crystal; space group; functional; effective mass of electrons [mₑ]
BaSrO2; P63/mmc; r2SCAN; 0.69